Experimentally, SnS (orthorhombic, Pnma) has a band gap of 1.08 eV. Within r2SCAN+rVV10, tin(II) sulfide in P2/c is found to have a theoretical band gap Eg of 1.16 eV.
Within PBEsol, Hf2TaSi2(3 1 0) in P4/mbm is found to have a γ_surf of 2.69 J m-2.